First-principles data

Task: estimate the rev-vdW-DF2 result for the elementary step CCCH₂CH₂CHO* + O* → CCCH₂CH₂CO* + OH* on Ir(100) (remark: this method missed its lab check).
Answer: ΔE‡ from the separately adsorbed reactants 0.47 eV

Q: What does r2SCAN+rVV10//rev-vdW-DF2 give for the reaction MoHCp(CO)3* + H* → MoCp(CO)3* + H2* on Mo(110) precovered with 11.4 H per nm² (A = 1.75 nm²) (remark: the same calculation in rev-vdW-DF2 missed its lab check on clean surfaces' barriers; it may split as it lands; the barrier may be far too high, as the path may not begin at the reactant's lowest pose; only an estimate, as no saddle converged)?
A: The ΔE‡ from the separately adsorbed reactants is 0.90 eV.